Formula & System & Theory & Remark & Result \\
\hline
monoclinic HfO2(-111) hydroxylated to 2.3 bridged and 2.3 terminal OH groups/nm² & Cl atom (bonded to Nb; Cl-Nb 2.33 Å) of intact adsorbed NbCl5, coverage 0.76 × 10¹⁴ cm⁻² & HSE06 ΔSCF on r2SCAN+rVV10 geometries & not checked against measurements; a bond of the surface opens & core-level Cl 2p3/2 binding-energy shift (relative to Cl bonded to Nb in gaseous NbCl5, a mean over 5 such atoms) -2.23 eV \\
amorphous SiO2 after drying, with 1.4 free OH/nm² and exposed, strained Si centers & Cl atom (in Cl5Ta; bonded to Ta; Cl-Ta 2.26 Å) of reacted TaCl5 (inserted into a surface Si-O bond), coverage 0.69 × 10¹⁴ cm⁻² & r2SCAN ΔSCF on r2SCAN+rVV10 geometries & not checked against measurements; one small patch, and a learned potential made the glass; the surface is metastable, as it has a lower form; other products may be lower & core-level Cl 2p3/2 binding-energy shift (relative to Cl bonded to Ta in gaseous TaCl5, a mean over 5 such atoms) -0.68 eV; initial-state part of the Cl 2p3/2 shift (relative to Cl bonded to Ta in gaseous TaCl5, a mean over 5 such atoms) 0.07 eV; final-state (screening) part of the Cl 2p3/2 shift (relative to Cl bonded to Ta in gaseous TaCl5, a mean over 5 such atoms) -0.75 eV \\